First-principles data

NaTa3O8 [P21/c]
functional: r2SCAN meta-GGA
lattice thermal conductivity in its best direction at 300 K by the Boltzmann equation in r2SCAN: 4.96 W/(m K)

WAs14O24 [P1]
functional: r²SCANh
calculated band gap: 4.6 eV

Ga2Al2GeO8 [C2/m]
functional: HSE06 hybrid DFT
calculated least direct gap: 5.03 eV

RaCa2O3 [P-3m1]
functional: r2SCAN meta-GGA
lattice thermal conductivity along a at 300 K by the Boltzmann equation in r2SCAN: 3.21 W/(m K)
lattice thermal conductivity along b at 300 K by the Boltzmann equation in r2SCAN: 3.21 W/(m K)
lattice thermal conductivity along c at 300 K by the Boltzmann equation in r2SCAN: 2.33 W/(m K)
free path beyond which half of the heat is carried at 300 K by the Boltzmann equation in r2SCAN: 7.4 nm
mean lattice thermal conductivity with one isotope of each element at 300 K by the Boltzmann equation in r2SCAN: 2.92 W/(m K)
share of the heat-carrying phonons' scattering that is by four-phonon collisions at 300 K by the Boltzmann equation in r2SCAN: 10.2 %

RbCaSb [P4/nmm]
functional: rev-vdW-DF2
net magnetic moment: 0.0 μB/atom

β-VO(SO4)
functional: HSE06 hybrid DFT
free path beyond which half of the heat is carried at 300 K by the Boltzmann equation in HSE06: 12.7 nm
share of the heat-carrying phonons' scattering that is by four-phonon collisions at 300 K by the Boltzmann equation in HSE06: 24.0 %

Sc2SiTe [R-3m]
functional: HSE06 hybrid DFT
volume: 23 Å³/atom

FeNi7 [P4/mmm]
functional: r2SCAN meta-GGA
bulk modulus: 214 GPa

Ag2GeTeS2 [Cmc21]
functional: r2SCAN meta-GGA
net magnetic moment: 0.0 μB/atom

Cu3Mo2O8(OH)2 [P-1]
functional: r2SCAN meta-GGA
distance of the first peak above the first inflection: 1.4 eV

ilmenite-type LiNbO3
functional: rev-vdW-DF2
density: 4.39 g/cm³
energy above competing phases: 28 meV/atom
experiment: LiNbO3 (trigonal, R3c): density = 4.64 g/cm³ (X-ray density)

ZrSb [P213]
functional: the bands' velocities (r²SCAN, with PBEsol's spin-orbit correction)
plasma energy in r2SCAN: 3.76 eV